crystal; symmetry; case; method; remark; result
HCl attack on a Hf(OH)F2-OHf(OH)3 cluster representing HfO2 with Hf–O bond rupture in aqueous medium; -; pathway with the new ligand coordinating to the metal first, 3 additional explicit waters, preformed etchant complex at 1 mol/L; ωB97M-V/C-PCM//B3LYP-D4; "this method missed its lab check; includes the metal's uptake of water; the metal may hold too few waters; forms with a further bridge, which can be much lower, were left out"; "Gibbs energy of the reactant complex relative to the separated reactants (25 °C) -159.5 kJ/mol; Gibbs energy of the first transition state relative to the separated reactants (Hf-Cl forms, 25 °C) -143.3 kJ/mol; Gibbs energy of the intermediate relative to the separated reactants (with the bond whole and a new group other than water on the metal, 25 °C) -218.9 kJ/mol; Gibbs energy of the second transition state relative to the separated reactants (Hf-O breaks, 25 °C) -144.0 kJ/mol; Gibbs energy of the product complex relative to the separated reactants (25 °C) -165.5 kJ/mol"
initially bare a-InGaZnO4 with 6.0 HBr adsorbed per nm²; -; removal of one surface atom as GaBr3(g), simulation cell with a 1.16 nm² cross-section parallel to the surface; rev-vdW-DF2//r²SCAN+rVV10; "not checked against measurements; a rebuilt layer, which a real surface needn't reach; an upper bound; one patch of a glass that a learned potential made"; removal energy (at the easiest site found, with any ligands taken from the surface) 2.42 eV
amorphous In-Zn oxide (In:Zn = 2:1); -; "O atom (neighbours Zn at 1.98 Å (which has 4 O), Zn at 2.00 Å (4 O), Zn at 2.16 Å (4 O), In at 2.20 Å (5 O); 1.61 Å from the defect) at an O vacancy (charge +2; the missing O was bonded to 1 In and 3 Zn; nearest metals Zn at 1.8 Å, Zn at 2.0 Å, In at 2.7 Å, Zn at 2.7 Å and In at 3.3 Å), 1 eV broadening, energy scale calibrated to ZnO's measured peak"; LAK with a full core hole on r²SCAN geometries; "not checked against measurements; a learned potential made the glass"; "peak cross-section of the O K-edge absorption (1st of 2 peaks) 1.09 Mb; peak cross-section of the O K-edge absorption (2nd of 2 peaks) 0.77 Mb"
low quartz (O2Si); -; complex formed by substitutional carbon on the oxygen site and copper in an interstitial position (C_O–Cu_i), charge +2, spin 1/2, about C1 symmetry, nucleus: O with 2 Si at 1.68 to 1.69 Å and 1 Cu at 1.86 Å, 2.54 Å from the atom with the most spin; HSE; may be spin-contaminated; "isotropic ¹⁷O hyperfine coupling a 22.6 MHz; axial ¹⁷O hyperfine coupling b (A∥ = a + 2b) 6.64 MHz; quadrupole coupling eQVzz/h of ¹⁷O 5.66 MHz; field-gradient asymmetry η 0.13; net spin on the atom (in its Voronoi cell) -0.024 electrons; net s spin on the atom (in its PAW sphere) -0.003 electrons"
α-Al2O3; R-3c, No. 167; manganese hopping between interstitial positions, path: the lowest for long-range travel within one plane, charge +1; HSE; "a change of spin could lower the barrier; a rival form or path lies close; the supercell may bias an open shell's anisotropy; not checked against measurements"; "slope of the migration barrier with tensile biaxial strain in the (001) plane -170 meV/%; slope of the migration barrier with tensile strain under uniaxial stress along [100] (minimum over orientations) -149 meV/%; slope of the migration barrier with tensile strain under uniaxial stress along [100] (maximum over orientations) -9 meV/%"
[Pd(CH2N5)(CH3N5)(OH)(H2O)]⁰(aq); -; "square planar, singlet, ligand bound by 2 ring N, protonated at ring N; ligand, in any protonation state: 5-aminotetrazolate"; ωB97M-V/SMD//B3LYP-D4 with no outer waters; -; "intrinsic atomic orbital charge on Pd 0.92 e; intrinsic atomic orbital charge on the CH3N5 ligand 0.19 e; intrinsic atomic orbital charge on the CH2N5 ligand -0.64 e; intrinsic atomic orbital charge on the hydroxide ligand -0.58 e; intrinsic atomic orbital charge on the water ligand 0.11 e; intrinsic atomic orbital charge on the most positive H 0.437 e"
free-standing (010) slab of polar orthorhombic (Pca21) HfO2 with 6 cation layers; -; polar axis along c, under -1.5% biaxial strain, clean surfaces; HSE06 on r²SCAN+rVV10 geometries; "not checked against measurements; it may have no barrier to the lower form; only metastable"; "surface energy (mean of both faces, relative to the equally strained crystal) 1.97 J/m2; energy relative to the bulk monoclinic (P21/c) phase without strain 617.9 meV per cation; magnitude of the difference between its faces' vacuum levels 0.00 eV"
interstitial hydrogen close to the interface between pseudomorphic Al0.25Ga0.75As and GaAs(001); -; 2.8 Å into the Al0.25Ga0.75As from interface 1, bonded to 1 As + 1 Ga at charge +1, bonded to 1 Al at charge -1; HSE; "one site in one model; a metastable level; its depth differs with its charge; this method missed its lab check"; "transition level above valence band of GaAs (+1/0) 1.21 eV; transition level below conduction band of GaAs (+1/0) 0.04 eV; transition level above valence band of Al0.25Ga0.75As (+1/0) 1.35 eV; transition level below conduction band of Al0.25Ga0.75As (+1/0) 0.23 eV"
a-GaZnO (Ga:Zn = 1:5); -; "O atom (bonded to 4 Zn; 2.71 Å from the defect) at an O vacancy holding one H (charge -1; as H on metal; the missing O was bonded to 1 Ga and 2 Zn; nearest metals Ga at 1.5 Å, Zn at 1.5 Å, Zn at 1.9 Å, Zn at 3.1 Å and Zn at 3.2 Å)"; r²SCAN; "not checked against measurements; a learned potential made the glass; it may ionize in a larger cell; metals trap two of the electrons, and in HSE06 such forms are almost never as stable as charge +1; without the cell's charged background, about 0.2 eV higher per unit of positive charge; with the core hole its sign may differ"; "initial-state O 1s binding-energy shift (relative to its element's mean in the defect-free film) -0.10 eV; initial-state O 1s binding-energy shift (relative to the same atom without the defect) 0.03 eV"
MeOH adsorbed on β-Si3N4(0001) with 6.0 Cl and 6.0 NH per nm²; -; coverage 0.67 per nm², intact; r²SCAN+rVV10; -; "deformation energy of the surface 0.01 eV; deformation energy of the adsorbate 0.00 eV; interaction energy of the deformed adsorbate and surface -0.26 eV; nonlocal dispersion term of the adsorption energy -0.12 eV; zero-point energy change on adsorption 0.03 eV; highest harmonic wavenumber of the adsorbate 3796 cm-1"
diamond (C); -; gold on a lattice site (Au_C), total magnetization (μB): 1 for q = +2, 2 for q = +1; DD-r²SCAN; "the spin is unsure; such values missed their lab check"; "emission width at 0 K (electron capture at charge +2) 0.17 eV; emission width at 0 K (hole capture at charge +1) 0.19 eV"
hydroxylated h-La2O3(0001) with 10.0 OH nm⁻²; -; "C atom (in C4H10Al; bonded to 2 H, C and Al; one of 2 alike) of the adsorbed product of the step O-H* + AlEt3 → O-AlEt2* + C2H6, coverage 0.83 × 10¹⁴ cm⁻²"; r²SCAN on r²SCAN+rVV10 geometries; "one of several forms of this termination; the surface is metastable, as it has a lower form; the product may have lower forms; a little less sure, as it converged slowly"; "Bader charge of C (with the core hole, counting its charge) -1.27 e; adsorbate's gain of Bader electrons with the core hole (which overstates the charge transfer) 0.12"
the reaction SiH3SiH2SiH2* → SiH2SiH2* + SiH3* on Ni/Si-terminated NiSi(010) (axes b < a < c); -; -; RPBE//rev-vdW-DF2; an adsorbate has partly split; activation barrier from the adsorbed reactant 0.47 eV
Ru(0001), with a full layer of H in fcc hollows; -; "surface Ru atom (bonded to 3 H and 9 Ru, and to Ga of the adsorbate; 0.1 Å above the adsorbate-free surface's top heavy atom) beside intact adsorbed GaCl3, coverage 0.99 per nm²"; RPBE ΔSCF on r²SCAN+rVV10 geometries; its lab check passed, but had no case like this; "core-level Ru 3d5/2 binding energy (from the Fermi level, calibrated to one measured line) 279.78 eV; core-level Ru 3d5/2 binding-energy shift (relative to the substrate's own line) -0.22 eV"
Ta(CH3)3Cl2 adsorbed on the N(CH3)2-precovered Si-terminated TaSi2(10-12) surface (3.9 N(CH3)2/nm²); -; 1.53 nm² of surface per periodic cell; RPBE//rev-vdW-DF2; "the same calculation in rev-vdW-DF2 missed its lab check on clean surfaces; it binds differently on the clean surface"; change in adsorption energy from the clean surface (positive if weaker) -0.45 eV
Mo(CH2CHCH2)Cp(CO)2 adsorbed on Mo(110) precovered with 9.1 NH per nm²; -; 1.75 nm² of surface per periodic cell; optB88-vdW//rev-vdW-DF2; "the same calculation in rev-vdW-DF2 missed its lab check on clean surfaces; it may split as it lands; the layer has a lower arrangement that the search missed"; change in adsorption energy from the clean surface (positive if weaker) 2.16 eV